According to HSE06 on r2SCAN geometries, an In atom (bonded to 5 O; 2.60 Å from the defect) at interstitial H (charge +1; as a hydroxyl; nearest metals In at 2.6 Å, In at 2.6 Å, Zn at 3.7 Å, Zn at 3.7 Å and Zn at 3.8 Å) in amorphous InGaZnO4 of low density (4.75 g/cm³) (remark: such values missed their lab check, which had only other elements; a learned potential made the glass; the sign means little, as η is near 1) has a quadrupole coupling constant C_Q of ¹¹⁵In of -199 MHz. At the r2SCAN with semicore states level, an In atom (bonded to 6 O at 2.15 to 2.28 Å) in amorphous In-Zn oxide (In:Zn = 2:1) (defect-free, quenched sample 2) (remark: such values missed their lab check, which had only other elements; a learned potential made the glass) shows a quadrupole coupling constant C_Q of ¹¹⁵In of 105 MHz. According to r²SCAN, an In atom (bonded to 6 O; to 5 O without the defect; 2.84 Å from the defect) at an O vacancy holding one H (charge -1; as H on metal; the missing O was bonded to 4 In; nearest metals In at 1.8 Å, In at 2.0 Å, In at 2.6 Å, In at 2.8 Å and In at 3.4 Å) in amorphous In-Ga-Zn oxide (In:Ga:Zn = 4:1:1) (remark: such values missed their lab check, which had only other elements; a learned potential made the glass; it may ionize in a larger cell; metals trap two of the electrons, and in HSE06 such forms are almost never as stable as charge +1) has a quadrupole coupling constant C_Q of ¹¹⁵In of 300 MHz and a quadrupolar asymmetry of 0.69. According to LAK on r2SCAN geometries, an In atom (with a share of the trapped electrons; neighbours O at 2.11, 2.12, 2.23 and 2.63 Å; nearest metal In at 2.86 Å; 2.5 Å from the defect) at an O vacancy holding one H (charge -1; as H on metal; the missing O was bonded to 2 In and 1 Zn; nearest metals In at 2.0 Å, Zn at 2.3 Å, In at 2.5 Å, Ga at 2.8 Å and Ga at 3.4 Å) in amorphous In-Ga-Zn-O (In:Ga:Zn = 3:2:1) (remark: such values missed their lab check, which had only other elements; a learned potential made the glass; it may ionize in a larger cell; metals trap two of the electrons, and in HSE06 such forms are almost never as stable as charge +1) has a quadrupole coupling constant C_Q of ¹¹⁵In of -343 MHz and a quadrupolar asymmetry of 0.56. According to r²SCAN, an In atom (bonded to 6 O; 2.66 Å from the defect) at an O vacancy holding two H (charge +2; as one H on metal and a hydroxyl; the missing O was bonded to 3 In; nearest metals In at 1.9 Å, In at 2.1 Å, In at 2.3 Å, In at 3.1 Å and Ga at 3.3 Å) in amorphous In-Ga-Zn-O (In:Ga:Zn = 2:1:1) (remark: such values missed their lab check, which had only other elements; a learned potential made the glass) has a quadrupole coupling constant C_Q of ¹¹⁵In of 271 MHz and a quadrupolar asymmetry of 0.21. At the r²SCAN level, an In atom (bonded to 5 O; 2.59 Å from the defect) at an O vacancy (charge +2; the missing O was bonded to 4 In; nearest metals In at 2.1 Å, In at 2.4 Å, In at 2.6 Å, In at 2.6 Å and Zn at 3.4 Å) in amorphous In-Ga-Zn-O (In:Ga:Zn = 10:1:1) (remark: such values missed their lab check, which had only other elements; a learned potential made the glass) shows a quadrupole coupling constant C_Q of ¹¹⁵In of -378 MHz and a quadrupolar asymmetry of 0.22. At the HSE06 on r2SCAN geometries level, an In atom (bonded to 5 O; 3.33 Å from the defect) at an O vacancy holding one H (charge -1; as H on metal; the missing O was bonded to 2 Ga and 1 Zn; nearest metals Zn at 1.7 Å, Ga at 1.8 Å, Ga at 2.6 Å, Zn at 2.9 Å and In at 3.2 Å) in amorphous In-Ga-Zn-O (In:Ga:Zn = 2:1:2) (remark: such values missed their lab check, which had only other elements; a learned potential made the glass; it may ionize in a larger cell; metals trap two of the electrons, and in HSE06 such forms are almost never as stable as charge +1; includes a lasting rearrangement of the glass) shows a quadrupole coupling constant C_Q of ¹¹⁵In of -209 MHz. According to r²SCAN, an In atom (bonded to 5 O at 2.08 to 2.28 Å) in amorphous In-Ga-Zn oxide (In:Ga:Zn = 5:1:6) (defect-free, quenched sample 3) (remark: such values missed their lab check, which had only other elements; a learned potential made the glass) has a quadrupole coupling constant C_Q of ¹¹⁵In of -269 MHz and a quadrupolar asymmetry of 0.84. At the LAK on r2SCAN geometries level, an In atom (bonded to 5 O at 2.05 to 2.20 Å) in amorphous In₂O₃ (pristine structure from quench run 4) (remark: such values missed their lab check, which had only other elements; a learned potential made the glass) shows a quadrupole coupling constant C_Q of ¹¹⁵In of -211 MHz. At the HSE06 on r2SCAN geometries level, an In atom (bonded to 6 O; 2.55 Å from the defect) at an O vacancy (charge +2; the missing O was bonded to 2 In and 1 Ga; nearest metals In at 2.4 Å, In at 2.5 Å, Ga at 3.0 Å, In at 3.2 Å and Ga at 3.4 Å) in non-crystalline In-Ga oxide of metal composition In:Ga = 3:1 (remark: such values missed their lab check, which had only other elements; a learned potential made the glass) shows a quadrupole coupling constant C_Q of ¹¹⁵In of 247 MHz. According to LAK on r2SCAN geometries, an In atom (bonded to 5 O; 3.66 Å from the defect) at an O vacancy (charge 0; the missing O was bonded to 1 Ga and 2 Zn; nearest metals Zn at 1.6 Å, Ga at 1.6 Å, Zn at 2.2 Å, Zn at 2.6 Å and Ga at 3.3 Å) in amorphous In-Ga-Zn-O (In:Ga:Zn = 1:3:6) (remark: such values missed their lab check, which had only other elements; a learned potential made the glass; the sign means little, as η is near 1) has a quadrupole coupling constant C_Q of ¹¹⁵In of 151 MHz. At the r²SCAN level, an In atom (bonded to 6 O at 2.08 to 2.36 Å) in amorphous In-Ga-Zn-O (In:Ga:Zn = 2:2:1) (pristine structure from quench run 3) (remark: such values missed their lab check, which had only other elements; a learned potential made the glass) shows a quadrupole coupling constant C_Q of ¹¹⁵In of 164 MHz and a quadrupolar asymmetry of 0.38. According to LAK on r2SCAN geometries, an In atom (bonded to 6 O; 3.64 Å from the defect) at an O vacancy holding one H (charge -1; as H on metal; the missing O was bonded to 3 In and 1 Zn; nearest metals In at 1.7 Å, Zn at 2.0 Å, Zn at 2.2 Å, Zn at 2.7 Å and Zn at 3.0 Å) in non-crystalline In-Zn oxide of metal composition In:Zn = 1:3 (remark: such values missed their lab check, which had only other elements; a learned potential made the glass; it may ionize in a larger cell; metals trap two of the electrons, and in HSE06 such forms are almost never as stable as charge +1) has a quadrupole coupling constant C_Q of ¹¹⁵In of 303 MHz. According to HSE06 on r2SCAN geometries, an In atom (neighbours O at 2.11, 2.20, 2.22, 2.25 and 2.32 Å; H at 1.89 Å; nearest metal In at 3.12 Å; 1.89 Å from the defect) at an O vacancy holding two H (charge +2; as one H on metal and a hydroxyl; the missing O was bonded to 3 In and 1 Zn; nearest metals In at 2.0 Å, In at 2.5 Å, In at 2.6 Å, Zn at 2.6 Å and In at 3.6 Å) in amorphous In-Ga-Zn-O (In:Ga:Zn = 5:1:3) (remark: such values missed their lab check, which had only other elements; a learned potential made the glass) has a quadrupole coupling constant C_Q of ¹¹⁵In of -200 MHz and a quadrupolar asymmetry of 0.52. At the LAK on r2SCAN geometries level, an In atom (bonded to 4 O; to 5 O without the defect; 3.61 Å from the defect) at interstitial H (charge -1; as a hydroxyl; nearest metals Zn at 2.5 Å, Ga at 2.9 Å, In at 2.9 Å, Ga at 2.9 Å and In at 3.0 Å) in amorphous In-Ga-Zn-O (In:Ga:Zn = 3:1:2) (remark: such values missed their lab check, which had only other elements; a learned potential made the glass; it may ionize in a larger cell; metals trap two of the electrons, and in HSE06 such forms are almost never as stable as charge +1; the sign means little, as η is near 1) shows a quadrupole coupling constant C_Q of ¹¹⁵In of -299 MHz. According to HSE06 on r2SCAN geometries, an In atom (bonded to 5 O; 3.65 Å from the defect) at interstitial H (charge +1; as a hydroxyl; nearest metals Zn at 2.2 Å, Zn at 2.4 Å, Ga at 2.4 Å, Zn at 2.5 Å and Zn at 2.5 Å) in amorphous In-Ga-Zn-O (In:Ga:Zn = 1:3:2) (remark: such values missed their lab check, which had only other elements; a learned potential made the glass) has a quadrupole coupling constant C_Q of ¹¹⁵In of -171 MHz.